First-principles data

Nb6WPt (I4/mmm) was studied in LDA (remark: doubtful: it includes the strain energy of another functional's geometry), where its E_form equals -0.15 eV per atom.
Within WC, ordered Mg₀.₅Zn₀.₅S (Pmn2₁) (remark: doubtful: it includes the strain energy of another functional's geometry) is found to have an E_form of -1.12 eV per atom.